DFT results

Q: What does r2SCAN meta-GGA give for MnFeGa$_{2}$ (I$\bar{4}$m2)?
A: The volume is 13.4 Å³ per atom.